Crystal & Space group & Case & Functional & Remark & Result \\
\hline
amorphous InGaZnO$_{4}$ with a surface OH density of 6.9 nm⁻² & - & band of the antisymmetric Ga-O stretch of OH bonded to Ga and W (mixed with the skeletal bend at W bonded to four F and three O; symmetric W-O stretch of OH bonded to Ga and W; one mode per cell) at the reacting site after the step O-WF5* + H2O → O-WF4(OH)* + HF (earlier: WF6 binds at O-H and loses F as HF), 1.2 nm² cell & r²SCAN+rVV10 & not checked against measurements; one small patch, and a learned potential made the glass; the product may have lower forms & infrared intensity (per cell, field normal to the surface) 7.0 km/mol \\
Cu & Fm$\bar{3}$m, cubic & [1$\bar{1}$0] step on the (110) surface, unreconstructed, one layer high, from the vicinal (7 7 -1) surface with terraces 12.5 Å wide & r²SCAN+rVV10 on rescaled PBEsol geometries & this method missed its lab check; not converged with the slab's thickness or the k-mesh & step formation energy per period 18 meV; step formation energy per length 7.1 meV/Å \\
Si & - & Ga$_{Si}$-Se$_{Si}$ pair, net spin 0 μB at charge +1 and 1 μB at charge 0 & r2SCAN & depends on the cell's size; such values missed their lab check & relaxation energy (charge +1, from the geometry of charge 0) 0.03 eV; Huang Rhys factor (charge +1, from the geometry of charge 0) 1.6; effective phonon energy (charge +1, along the +1/0 configuration coordinate) 22 meV; relaxation energy (charge 0, from the geometry of charge +1) 0.03 eV; Huang Rhys factor (charge 0, from the geometry of charge +1) 1.5; effective phonon energy (charge 0, along the +1/0 configuration coordinate) 20 meV \\
non-crystalline In-Ga oxide of metal composition In:Ga = 1:5 & - & Ga atom (bonded to 4 O; 3.47 Å from the defect) at an O vacancy holding one H (charge -1; as H on metal; the missing O was bonded to 3 Ga; nearest metals Ga at 1.4 Å, Ga at 1.9 Å, Ga at 2.0 Å, Ga at 3.2 Å and Ga at 3.5 Å) & LAK on r²SCAN geometries & such values missed their lab check; a learned potential made the glass; metals trap two of the electrons, and in HSE06 such forms are almost never as stable as charge +1 & quadrupole coupling C_Q of ⁷¹Ga -19.2 MHz \\
gaseous BMe(NH2) & - & name: amido(methyl)boron & binary-encounter-Bethe (BEB) theory on G0W0 levels//ωB97X-D3(BJ) & this method missed its lab check & peak total electron-impact ionization cross section 8.20 Å² \\
amorphous In-Zn oxide (In:Zn = 1:3) & - & O atom (bonded to 4 Zn; 3.32 Å from the defect) at an O vacancy holding one H (charge -1; as H on metal; the missing O was bonded to 3 In and 1 Zn; nearest metals Zn at 1.8 Å, In at 1.9 Å, Zn at 2.0 Å, In at 2.8 Å and In at 3.7 Å) & LAK on r²SCAN geometries & such values missed their lab check; a learned potential made the glass; it may ionize in a larger cell; metals trap two of the electrons, and in HSE06 such forms are almost never as stable as charge +1; includes a lasting rearrangement of the glass & quadrupole coupling C_Q of ¹⁷O 1.77 MHz \\
Ta2Si & I4/mcm & free-standing 0.29 nm thick (110) film, 3 atomic layers, both faces Ta-terminated and cut 0.75 Å above the next Si layer, 300 K, current along [001] & RPBE on rescaled r²SCAN geometries & not checked against measurements; the relaxation wasn't fully converged; functionals differ widely on its moments; another spin state competes & ballistic conductance per width 3.97 G₀/nm; ballistic conductance per cross-sectional area 1.05 ×10¹⁵ S/m²; ratio to the bulk's ballistic conductance per area 2.11; ratio to the bulk's conductivity (at the same constant relaxation time) 1.94; share of the ballistic conductance in the majority spin channel 49 % \\
gaseous TaCl3(NH2) & - & name: amidotrichlorotantalum & G0W0@ωB97X-D3(BJ)//ωB97X-D3(BJ) & not checked against measurements & binding energy of occupied level 1 (counted from the highest, with levels of like energy grouped) 7.0 eV; binding energy of occupied level 2 (counted from the highest, with levels of like energy grouped) 10.8 eV; binding energy of occupied level 3 (counted from the highest, with levels of like energy grouped) 11.7 eV; binding energy of occupied level 4 (counted from the highest, with levels of like energy grouped) 12.0 eV; binding energy of occupied level 5 (counted from the highest, with levels of like energy grouped) 12.4 eV; binding energy of occupied level 6 (counted from the highest, with levels of like energy grouped) 12.9 eV \\
O interstitial in amorphous In-Ga-Zn-O (In:Ga:Zn = 2:3:1) & - & at a site where it rests at charge 0 as a peroxide ion, with O bonded to In at 2.11 Å, In at 2.17 Å, and O bonded to In at 2.12 Å, In at 2.12 Å & DD-PBE0 & a learned potential made the glass; not checked against measurements, and a related check on crystals missed; a single hole may be bound too weakly; one site in one model; includes a lasting rearrangement of the glass; a lower form of another sort isn't counted & transition level below conduction band (-1/-2) 2.04 eV; transition level above valence band (-1/-2) 1.48 eV \\
single SiS sheet adopting the SnS crystal structure & - & relaxed from a polar start & r²SCAN+rVV10 & not checked against measurements; another form is lower than the polar one & shortest Si-S distance (Si with 3 neighbors) 2.28 Å; longest Si-S distance (Si with 3 neighbors) 2.33 Å \\
gallium aluminum phosphide (Ga$_{3}$AlP$_{4}$) & P$\bar{4}$3m, cubic & Ge$_{Ga}$ defect, an ordered alloy, with the pure elements as reservoirs & r²SCAN with HSE06 band edges & not checked against measurements & formation energy with Fermi level in mid gap 1.23 eV; most stable charge with Fermi level in mid gap 1 e \\
N(CH$_{3}$)$_{2}$(a) → CH$_{3}$NCH$_{2}$(a) + H(a) on Si-terminated NbSi$_{2}$(10$\bar{1}$2) predosed to a coverage of 5.9 N atoms/nm² & - & 1.53 nm² cell & harmonic transition-state theory on optB88-vdW//rev-vdW-DF2 & the same calculation in rev-vdW-DF2 missed its lab check on clean surfaces' barriers; the surface itself rearranges; the layer has a lower arrangement that the search missed; the barrier may be too low, as DFT didn't follow the whole path & log10 of the forward rate constant in s⁻¹ (200 °C) 1.7; log10 of the forward rate constant in s⁻¹ (300 °C) 3.8; log10 of the forward rate constant in s⁻¹ (400 °C) 5.3 \\
non-crystalline In-Zn oxide of metal composition In:Zn = 5:1 & - & O atom (bonded to 3 In and 1 Zn; 3.12 Å from the defect) at interstitial H (charge -1; as a hydroxyl; nearest metals Zn at 2.5 Å, Zn at 2.6 Å, In at 2.7 Å, In at 2.7 Å and In at 2.8 Å) & HSE06 on r²SCAN geometries & such values missed their lab check; a learned potential made the glass; it may ionize in a larger cell; metals trap two of the electrons, and in HSE06 such forms are almost never as stable as charge +1 & quadrupole coupling C_Q of ¹⁷O 2.72 MHz \\
splitting of adsorbed CH$_{2}$ into adsorbed CH and one hydrogen adatom on Si-terminated TaSi$_{2}$(10$\bar{1}$2) with silicon predeposited at an areal density of 15.7 atoms/nm² & - & 1.53 nm² cell & harmonic transition-state theory on r²SCAN+rVV10//rev-vdW-DF2 & the same calculation in rev-vdW-DF2 missed its lab check on clean surfaces' barriers; the surface itself rearranges; the layer rearranges into a higher form than its reference, and a lower one may exist; an adsorbed state may be short-lived; the layer has a lower arrangement that the search missed; the barrier may be too high, as the path starts above the reactants' lowest state; the layer is metastable; only an estimate, as no saddle converged & log10 of the backward rate constant in s⁻¹ (300 °C, per site at unit coverages) -0.6 \\
titanium silicide (TiSi$_{2}$) & Cmcm, orthorhombic & Ar$_{i}$ defect, most stable site, Ar next to 2 Ti and 7 Si, host Si displaced off the lattice sites & r2SCAN & - & shortest Ar-Ti distance 2.30 Å; shortest Ar-Si distance 2.54 Å; distance of Ar from the nearest ideal Si site (a vacated one) 0.77 Å \\
H at the Σ9 (114)[1$\bar{1}$0] symmetric tilt grain boundary in bcc W & - & interstitial, 2.35 solute atoms per nm² & PBEsol + Landauer transport & the same calculation in r2SCAN missed its lab check on pure metals' clean boundaries; may not be converged & specific resistance added to the clean boundary's 0 fΩ m²; specific resistance 1.23 fΩ m²; mean electron reflection probability 53.9 %; Landauer conductance per area 0.4386 ×10¹⁵ S/m² \\
Os-Al compound OsAl & Pm$\bar{3}$m, cubic & La$_{Os}$ defect & RPBE on r²SCAN geometries & not checked against measurements & solution energy (against bulk La and bulk Os) 2.83 eV \\
α-cristobalite SiO$_{2}$(101) surface with 4.9 single silanol groups per nm² & - & Mo atom (in a molecule with no bond to the surface; bonded to 4 N) of intact adsorbed Mo(NMe2)4, coverage 0.61 per nm² & HSE06 ΔSCF on r²SCAN+rVV10 geometries & its lab check passed, but had no case like this; its calibration, in a metal, may not carry over; less sure for a transition metal in a compound & core-level Mo 3d5/2 binding energy (from the vacuum level of the adsorbate-free surface, calibrated to one measured line) 234.25 eV \\
non-crystalline In-Ga oxide of metal composition In:Ga = 1:1 & - & O atom (bonded to 3 In and 1 Ga; 3.62 Å from the defect) at interstitial H (charge +1; as a hydroxyl; nearest metals In at 2.7 Å, In at 2.7 Å, In at 2.8 Å, Ga at 3.0 Å and Ga at 3.4 Å) & HSE06 on r²SCAN geometries & such values missed their lab check; a learned potential made the glass & quadrupole coupling C_Q of ¹⁷O -2.68 MHz \\
pre-reactive complex for the oxidative addition reaction MoI$_{4}$ + Si$_{2}$H$_{6}$ → Mo(SiH$_{3}$)$_{2}$I$_{4}$ in the gas phase & - & triplet & PW6B95-D3(BJ)//ωB97X-D3(BJ) & not checked against measurements & enthalpy at 298 K relative to the separated reactants -17.1 kJ/mol \\
gaseous AgCl(PH3) & - & name: chloro(phosphine)silver & binary-encounter-Bethe (BEB) theory on G0W0 levels//ωB97X-D3(BJ) & not checked against measurements & electron-impact ionization rate coefficient (Maxwellian electrons, kT = 2 eV) 5.6e-16 m³/s; electron-impact ionization rate coefficient (Maxwellian electrons, kT = 3 eV) 4e-15 m³/s; electron-impact ionization rate coefficient (Maxwellian electrons, kT = 5 eV) 2.4e-14 m³/s; electron-impact ionization rate coefficient (Maxwellian electrons, kT = 10 eV) 1.1e-13 m³/s \\
H interstitial near the amorphous Al$_{2}$O$_{3}$/bixbyite In$_{2}$O$_{3}$(001) interface & - & 2.1 Å into the amorphous Al2O3 from interface 1, bonded to 1 O at charge +1, bonded to 1 Al at charge -1 & HSE06 & one site in one model & net spin moment (charge state +1) 0.00 μB; length of the H atom's shortest bond, to O (charge state +1) 0.964 Å; intrinsic atomic orbital (IAO) charge of the H atom (charge state +1) 0.38 e \\
gas-phase dissociative ionization e⁻ + W(C2Me2)(CO)5 → W(CO)5⁺ + MeC≡CMe + 2 e⁻ & - & C2Me2: 2-butyne & ωB97M-V//ωB97X-D3(BJ) & not checked against measurements; far from the other functionals & thermochemical threshold energy at 0 K 9.29 eV \\
H_i near the SiO$_{2}$/Si$_{0.5}$Ge$_{0.5}$(001) interface, Si$_{0.5}$Ge$_{0.5}$ coherently strained to Si & - & 0.9 Å into the amorphous SiO2 from interface 2, bonded to 1 O at charge +1, bonded to 1 Si at charge -1 & HSE06 & one site in one model; its rebonding leaves an atom further out short of a bond & net spin moment (charge state 0) 1 μB; length of the H atom's shortest bond, to Si (charge state 0) 1.476 Å; intrinsic atomic orbital (IAO) charge of the H atom (charge state 0) -0.19 e; largest Hirshfeld spin of one atom, on Si (charge state 0) 0.45 μB \\